DFT results

formula	symmetry	method	effective LO phonon energy ħω_LO [meV]
Na<sub>3</sub>Ca<sub>3</sub>AlP<sub>4</sub>	P6<sub>3</sub>mc, No. 186	r2SCAN meta-GGA	36
KP<sub>4</sub>N<sub>7</sub>	Pnma, No. 62	r2SCAN meta-GGA	86
Au<sub>3</sub>AsS<sub>3</sub>	R3c, No. 161	r2SCAN meta-GGA	26
CdZnS<sub>2</sub>	Pna2<sub>1</sub>, No. 33	r2SCAN meta-GGA	38